Simulation summary

AM05 run on Mg6TeSeO12 (No. 148) (remark: doubtful: it includes the strain energy of another functional's geometry) finished: ΔH_mix relative to Mg3TeO6 (R-3) and Mg3SeO6 (R-3) = 8.697 meV/atom